{"compound": "monoclinic ZrO₂", "space_group": "P2₁/c, no. 14", "system": "C_O defect, 3-fold Zr-coordinated O site, mean distance 2.09 Å, total magnetic moment 1 μB for q = +3 and 2 μB for q = +2", "method": "hybrid DFT (HSE06)", "remark": "it has rearranged away from the named sites; one charge is never the lowest (negative U); the spin is unsure; such energies were too low in their lab check", "optical ionization energy (vertical) for electron detrapping from charge +2 [eV]": 4.27}
{"compound": "amorphous In-Ga-Zn oxide (In:Ga:Zn = 3:2:1)", "system": "14 O atoms (those within 4 Å of the defect) at an O vacancy (charge +2; the missing O was bonded to 2 In, 1 Ga and 1 Zn; nearest metals Ga at 2.0 Å, In at 2.1 Å, Zn at 2.2 Å, In at 2.2 Å and In at 3.4 Å)", "method": "DFT (r2SCAN)", "remark": "not checked against measurements; a learned potential made the glass; without the cell's charged background, about 0.2 eV higher per unit of positive charge", "average O 1s XPS binding-energy shift (initial-state approximation, referenced to the same atoms without the defect) [eV]": 0.19}
{"compound": "gaseous MnCp(CO)(N2)", "system": "name: carbonyl(cyclopentadienyl)(dinitrogen)manganese", "method": "ωB97X-D3(BJ)", "remark": "a ground state's spin is unsure", "Hirshfeld charge q(Mn) [e]": 0.10, "sum of Hirshfeld atomic charges over the C5H5 ligand [e]": -0.04, "net Hirshfeld charge on coordinated CO [e]": -0.11, "Hirshfeld partial charge on the N2 ligand [e]": 0.04, "Mn Hirshfeld spin population": 1.92, "Hirshfeld α − β electron population of the cyclopentadienyl ligand": 0.06}
{"compound": "gaseous CoCp(CO)(thf)", "system": "name: carbonyl(cyclopentadienyl)(tetrahydrofuran)cobalt", "method": "G0W0@ωB97X-D3(BJ)//ωB97X-D3(BJ)", "remark": "not checked against measurements; a ground state's spin is unsure", "ionisation energy of occupied level 37, counted from the highest, degenerate levels grouped [eV]": 26.2, "ionisation energy of occupied level 38, counted from the highest, degenerate levels grouped [eV]": 32.5, "ionisation energy of occupied level 39, counted from the highest, degenerate levels grouped [eV]": 33.9}